When the (110) surface of cubic double perovskite TaYBa2O6 (11.9 Å film) is calculated with PBEsol, the electron affinity χ is 2.74 eV.
When the (111) surface of Cs2GeI6 [Fm-3m] (6.5 Å film) is calculated with r2SCAN, the electron affinity χ is 5.64 eV.
We ran revPBE+D3(BJ) on the (11-20) surface of rhombohedral Zn2SSe [R3m] (5.9 Å film) and found that its electron affinity χ is 3.52 eV.
We ran SCAN on the (11-20) surface of CuPt-type GaInAs2 (8.3 Å film) and found that its electron affinity χ is 3.88 eV.
We ran r2SCAN+rVV10 on the (010) surface of monoclinic VNbO5 [Cm] (7.4 Å film) and found that its electron affinity χ is 4.99 eV.
When a two-dimensional crystal of hexagonal GaSe [P-6m2] (4 layers) is calculated with PBE+D3(BJ), the electron affinity χ is 4.08 eV. Experiment gives GaSe (phase not stated) an electron affinity of 3.35 eV.
When a two-dimensional crystal of 24H-CdI2 (3 layers) is calculated with optB88-vdW, the electron affinity χ is 4.00 eV.
When a two-dimensional crystal of monoclinic NbBiS2Se2 [Pm] (1 layer) is calculated with PBE+D3(BJ), the electron affinity χ is 5.26 eV.
We ran PBE0@PBE on the (110) surface of tetragonal LaNO4 [I4_1/amd] (10.0 Å film) and found that its electron affinity χ is 1.80 eV.
When a two-dimensional crystal of GaAl2In3S3Se3 is calculated with r2SCAN (remark: doubtful), the electron affinity χ is 3.47 eV.
We ran r2SCAN+D4 on the (100) surface of ThSiO4 [I41/amd] (10.7 Å film) and found that its electron affinity χ is 2.20 eV.
We ran PW91 on a film, in (11-20) orientation, of MgSe (about 8 Å thick, with Te for the outermost Se) and found that its electron affinity χ is 3.45 eV.
When the (110) surface of MgCdSe2 [Pmn21] (7.6 Å film) is calculated with PBE, the electron affinity χ is 4.41 eV.
We ran LDA on the (110) surface of tetragonal InSc2Y2N5 [I4/mmm] (4.8 Å film) and found that its electron affinity χ is 2.79 eV.
We ran PBE+D3(BJ) on a two-dimensional crystal of rhombohedral GaInS2 [R3m] (3 layers) (remark: doubtful) and found that its electron affinity χ is 4.31 eV.
We ran PBEsol on the (11-20) surface of trigonal GaInN2 [P3m1] (8.4 Å film) and found that its electron affinity χ is 4.70 eV.
We ran PBE on the (100) surface of tetragonal TiCdCu2S4 [I-42m] (10.9 Å film) and found that its electron affinity χ is 5.52 eV.
When the (010) surface of PbSO3 [P21/m] (10.6 Å film) is calculated with PBEsol, the electron affinity χ is 3.05 eV.
When the (100) surface of monoclinic Al4YN5 [C2/m] (17.4 Å film) is calculated with r2SCAN, the electron affinity χ is 5.01 eV.
We ran PBEsol on the (010) surface of InGaAlAs3 [Imm2] (6.2 Å film) and found that its electron affinity χ is 4.85 eV.
When the (110) surface of Li4NH [I41/a] (5.1 Å film) is calculated with LAK, the electron affinity χ is 1.64 eV.
We ran PBE on the (11-20) surface of trigonal AlIn3N4 [P3m1] (8.6 Å film) and found that its electron affinity χ is 4.70 eV.
We ran HSE06@PBE on the (110) surface of cubic CsI (16.5 Å film) and found that its electron affinity χ is 1.37 eV. In experiments on CsI (Pm-3m), the electron affinity is 0.1 eV.
We ran PBE+D3(BJ) on a two-dimensional crystal of monoclinic HfSSe [P2_1/m] (1 layer) and found that its electron affinity χ is 5.02 eV.